Task: estimate the PBEsol result for infinite-layer LaNiO₂ (under biaxial strain of -1% in the (100) plane) (remark: without LO-TO splitting).
Answer: highest zone-center phonon 577 cm⁻¹

Q: What does PBEsol give for Zr2N [I41/amd] (+4.5% biaxial strain in the (001) plane, other dimensions held) (remark: without LO-TO splitting)?
A: The highest zone-center phonon is 529 cm⁻¹.

Q: What does r2SCAN give for Nb₆Cu₃Ag [Amm2] (under biaxial strain of -0.75% in the (010) plane) (remark: without LO-TO splitting)?
A: The highest zone-center phonon is 254 cm⁻¹.

Q: What does r2SCAN give for Tl₄Bi [P-3m1] (remark: without LO-TO splitting)?
A: The highest zone-center phonon is 75 cm⁻¹.

Task: estimate the HSE06 result for SiGe₇ [P-4m2] (uniaxial strain ε = -3% along [110]) (remark: without LO-TO splitting).
Answer: highest zone-center phonon 410 cm⁻¹

Q: What does PBEsol give for TiGeO4 [I-4m2] (-1.2% biaxial strain in the (001) plane) (remark: without LO-TO splitting)?
A: The highest zone-center phonon is 775 cm⁻¹.

Task: estimate the PBEsol result for ZnCdO2 [P4/mmm] (+2.4% uniaxial strain along [001]) (remark: without LO-TO splitting).
Answer: highest zone-center phonon 425 cm⁻¹

Task: estimate the PET-MAD-S 1.6 (machine-learned potential) result for Sr₂RuRhSi₂ [P-4m2] (remark: without LO-TO splitting).
Answer: highest zone-center phonon 345 cm⁻¹

Task: estimate the r2SCAN result for β-molybdenum digermanide [I4/mmm] (uniaxial strain ε = +0.8% along [001]) (remark: without LO-TO splitting).
Answer: highest zone-center phonon 260 cm⁻¹

Q: What does r2SCAN give for CoPd₃ [I4/mmm] (remark: without LO-TO splitting)?
A: The highest zone-center phonon is 219 cm⁻¹.

Q: What does PBEsol give for TlRbBi₂S₄ [C2] (remark: without LO-TO splitting)?
A: The highest zone-center phonon is 271 cm⁻¹.

Task: estimate the HSE06 result for NiCoO₂ [R-3m] (under biaxial strain of +2.4% in the (0001) plane) (remark: without LO-TO splitting).
Answer: highest zone-center phonon 772 cm⁻¹

Q: What does PBEsol give for Ga3AlN4 [I-42m] (-3% uniaxial strain along [001]) (remark: without LO-TO splitting)?
A: The highest zone-center phonon is 710 cm⁻¹.

Q: What does HSE06 give for RhPd2Sn [P4/mmm] (remark: without LO-TO splitting)?
A: The highest zone-center phonon is 217 cm⁻¹.

Q: What does PBEsol give for In₂GaAl₂Sb₅ [R3m] (P = 2 GPa) (remark: without LO-TO splitting)?
A: The highest zone-center phonon is 327 cm⁻¹.

Q: What does r2SCAN give for Ga₅N₃PAs [Imm2] (remark: without LO-TO splitting)?
A: The highest zone-center phonon is 576 cm⁻¹.

Q: What does HSE06 give for Mo₂Cr₃Fe [R-3m] (remark: without LO-TO splitting)?
A: The highest zone-center phonon is 358 cm⁻¹.

Q: What does AM05 give for CV₂ [P-3m1] (uniaxial strain ε = +3% along [0001]) (remark: without LO-TO splitting)?
A: The highest zone-center phonon is 697 cm⁻¹.

Q: What does r2SCAN give for MnNi₂Zn₄ [R-3m] (remark: without LO-TO splitting)?
A: The highest zone-center phonon is 257 cm⁻¹.

Q: What does PET-OMat-S (machine-learned potential) give for CuAsS [P-3m1] (at the lattice parameters of CuAsSe) (remark: without LO-TO splitting)?
A: The highest zone-center phonon is 322 cm⁻¹.

Task: estimate the HSE06 result for MgLaYAl [F-43m] (remark: without LO-TO splitting).
Answer: highest zone-center phonon 219 cm⁻¹

Task: estimate the PBEsol result for Zr₆NiIn₂ [P-62m] (remark: without LO-TO splitting).
Answer: highest zone-center phonon 209 cm⁻¹

Task: estimate the PBEsol result for Pt₉CdIn₂ [P-3m1] (remark: without LO-TO splitting).
Answer: highest zone-center phonon 189 cm⁻¹

Task: estimate the r2SCAN result for GaAl₃Sb₄ [R3m] (remark: without LO-TO splitting).
Answer: highest zone-center phonon 329 cm⁻¹

Q: What does PET-OMAD-S (machine-learned potential) give for Zr₂Sn [I4/mmm] (remark: without LO-TO splitting)?
A: The highest zone-center phonon is 188 cm⁻¹.

Task: estimate the r2SCAN result for BaCdCu₂Zn [I-4m2] (remark: without LO-TO splitting).
Answer: highest zone-center phonon 154 cm⁻¹

Task: estimate the HSE06 result for Pd₅AgSe [P4/mmm] (remark: without LO-TO splitting).
Answer: highest zone-center phonon 217 cm⁻¹

Task: estimate the r2SCAN result for CaCu₄As₂ [R-3m] ([0001]–[1-100] shear strain: +4.5%) (remark: without LO-TO splitting).
Answer: highest zone-center phonon 225 cm⁻¹

Task: estimate the PBEsol result for Hf2MoIn [P4/mmm] (at 2 GPa) (remark: without LO-TO splitting).
Answer: highest zone-center phonon 199 cm⁻¹

Q: What does PBEsol give for Mg2NbPd3 [P4/mmm] (+2% biaxial strain in the (100) plane, other dimensions held) (remark: without LO-TO splitting)?
A: The highest zone-center phonon is 267 cm⁻¹.

Q: What does PBEsol give for Mg₅HgO₆ [C2/m] (remark: without LO-TO splitting)?
A: The highest zone-center phonon is 565 cm⁻¹.

Task: estimate the PBEsol result for NbMoPd [P4/nmm] (+2% biaxial strain in (001), no Poisson relaxation) (remark: without LO-TO splitting).
Answer: highest zone-center phonon 248 cm⁻¹